First-principles data

tetragonal YZr2Ni9 (space group P4/mmm, no. 123), neutral yttrium vacancy, cell size N_atoms = 48 | LDA (VWN) (remark: doubtful) | D(E) averaged from about 0.4 eV below to about 0.4 eV above EF 0.885 states/eV per atom
Ge3Pb5 (space group Fmm2) | DFT-PBEsol | D(E) averaged from about 0.4 eV below to about 0.4 eV above EF 0.270 states/eV per atom
Co4Ni3Ag (space group P2/m), neutral Co vacancy (next to 4 Ag, 6 Co and 2 Ni), 32-atom cell | DFT (r2SCAN) | average outward displacement of the defect's nearest neighbors -0.006 Å | maximum change in position of a host atom 0.164 Å
trigonal Hf3FeCo2 (space group P-3m1, no. 164), neutral iron-on-hafnium antisite defect (next to 7 Co and 1 Fe), relative to the pure elements, supercell of 36 atoms | DFT-PBEsol | formation enthalpy 1.39 eV
tetragonal MnNiP (space group P4/nmm, no. 129), (100) facet, d_slab = 8.4 Å | DFT (r2SCAN) | vacuum work function 4.58 eV
trigonal MgYCuP2 (space group P3m1, no. 156), (11-20) facet, d_slab = 16.0 Å | r²SCAN+D3(BJ) | IP 3.88 eV
monoclinic Zn2Sn2As3Sb (space group C2, no. 5), cadmium atom occupying a zinc lattice site, 1/8 substitution | PET-OMat-S+D3(BJ) (machine-learned potential) | substitutional energy 0.33 eV
trigonal TiPd2O6 (space group P-31m, no. 162) | GW (G0W0 from r²SCAN) | computed energy band gap 1.77 eV
cubic Cs2ScAgF6 (space group Fm-3m, no. 225), neutral silver vacancy, cell size N_atoms = 40 | DFT-PBEsol | total spin magnetic moment of the cell 1 μ_B | largest atomic spin magnetic moment 0.231 μ_B
HfZrNbN3 (space group P-6m2), Sn substituting for Hf, 1 in 8 | DFT-PBEsol | substitutional energy 5.99 eV
Sc4BiSe3 (space group I4/mmm) | DFT (r2SCAN) | computed energy band gap 0.00 eV
1T-titanium(IV) selenide, manganese atom occupying a titanium lattice site, 1/9 substitution | r²SCAN+rVV10 | substitutional energy 2.03 eV
tetragonal MnCoZn2 (space group P4mm, no. 99) | PBEsol+DMFT | long-time d-shell moment in the paramagnet (maximum over sites) 3.019 μ_B | maximum equal-time d-shell moment 3.305 μ_B
ScSbSe (space group P4/nmm), (110) surface, 8.0 Å film | DFT (LDA) (remark: doubtful: it includes the strain energy of another functional's geometry) | surface energy γ 0.69 J/m^2
monoclinic ZrTi2SnSe8 (space group C2/m, no. 12), atomically thin sheet, 2-layer slab | HSE06+D3(BJ) (remark: doubtful: the cells may differ in a second way, such as a distortion that only some of them made, so their differences needn't come from the stated change) | D(E) averaged from about 0.2 eV below to about 0.2 eV above EF 0.062 states/eV per atom
tetragonal Hf2CuAs4 (space group P-4m2, no. 115) | DFT (r2SCAN) | D(E) averaged from about 0.4 eV below to about 0.4 eV above EF 0.205 states/eV per atom